We ran r²SCAN+rVV10 on an YZn (100)/Cu$_{2}$CdSnS$_{4}$ (001) junction and found that its shortest interatomic distance across the interface is 2.58 Å and its interface dipole potential is -1.34 eV.
We ran r²SCAN+rVV10 on a PtAl (100)/AlGaN$_{2}$ (010) [wurtzite (10-10)] junction and found that its shortest interatomic distance across the interface is 1.90 Å and its interface dipole potential is -0.0365 eV.
When a hexagonal Co (10$\bar{1}$0)/SrO (100) junction is calculated with r²SCAN+rVV10, the shortest interatomic distance across the interface is 1.89 Å and the interface dipole potential is 2.71 eV.
When a TbMg (110)/rhombohedral Ga$_{2}$O$_{3}$ (01$\bar{1}$2) junction is calculated with r²SCAN+rVV10, the shortest interatomic distance across the interface is 2.04 Å and the interface dipole potential is 0.0247 eV.
We ran r²SCAN+rVV10 on a RuB$_{2}$ (001)/BaZrO$_{3}$ (100) junction and found that its shortest interatomic distance across the interface is 2.11 Å and its interface dipole potential is 0.0676 eV.
We ran r²SCAN+rVV10 on a Hf$_{2}$S (0001)/CaS (100) junction and found that its shortest interatomic distance across the interface is 2.74 Å and its interface dipole potential is 2.42 eV.
When a HoHg (100)/LiF (100) junction is calculated with r²SCAN+rVV10, the shortest interatomic distance across the interface is 2.34 Å and the interface dipole potential is 2.41 eV.
We ran r²SCAN+rVV10 on a Ti$_{5}$Se$_{4}$ (110)/CaO (100) junction and found that its shortest interatomic distance across the interface is 2.13 Å and its interface dipole potential is 2.72 eV.
We ran r²SCAN+rVV10 on a RuB$_{2}$ (001)/monoclinic Ga$_{2}$O$_{3}$ (100) junction and found that its shortest interatomic distance across the interface is 2.13 Å and its interface dipole potential is -0.641 eV.
We ran r²SCAN+rVV10 on a ZrH$_{2}$ (101)/hexagonal BN (0001) junction and found that its shortest interatomic distance across the interface is 2.97 Å and its interface dipole potential is 0.461 eV.
We ran r²SCAN+rVV10 on a Cu (100)/NaF (100) junction and found that its shortest interatomic distance across the interface is 2.62 Å and its interface dipole potential is 1.25 eV.
We ran r²SCAN+rVV10 on an Ag$_{3}$Sn (100)/SrO (100) junction and found that its shortest interatomic distance across the interface is 2.13 Å and its interface dipole potential is 1.81 eV.
When a LaRh (111)/InAs (110) junction is calculated with r²SCAN+rVV10, the shortest interatomic distance across the interface is 2.55 Å and the interface dipole potential is -1.04 eV.
When a Ru$_{5}$Si$_{3}$ (110)/TlBr (110) junction is calculated with r²SCAN+rVV10, the shortest interatomic distance across the interface is 2.51 Å and the interface dipole potential is 0.645 eV.
We ran r²SCAN+rVV10 on Fd-3m LaNi2(111) on P63mc BeO(10-10) and found that its shortest interatomic distance across the interface is 2.52 Å and its interface dipole potential is -0.471 eV.
When a Tm (0001)/4H SiC (0001)B junction, coincidence cell 2 is calculated with r²SCAN+rVV10, the shortest interatomic distance across the interface is 2.35 Å and the interface dipole potential is -0.821 eV.